Formula & System & Theory & avg. bond length (stretching bonds) [angstrom] & Longitudinal interatomic force constant (Cartesian IFC) of the bond [eV/Å²] \\
\hline
α-cristobalite SiO$_2$(101) surface with 4.9 single silanol groups per nm² & band of the Si-O stretch of OH bonded to Hf and Si (one mode per cell) at the reacting site before the step O-HfCl3* + O → O-HfOCl2* + Cl (earlier: HfCl4 binds at O-H and loses Cl as HCl), A$_{cell}$ = 1.6 nm² & r²SCAN+rVV10 & 1.675 & 18.7 \\